First-principles data

Crystal  Case  Method  Remark  E_vac − E_CBM(bulk) at the positive polar face [eV]  Electron affinity from the bulk CBM at the negative polar surface [eV]
unsupported (111) nanosheet comprising 5 cationic layers of orthorhombic Pca21-HfO₂  polar along c, F⁻ addition (positive face) paired with O-to-F exchange (negative face), 1 of each per cell, in-plane area 45 Å²  one-shot HSE06 on r²SCAN+rVV10 orbitals and geometries  not checked against measurements; the k-mesh can miss a band edge  2.46  1.80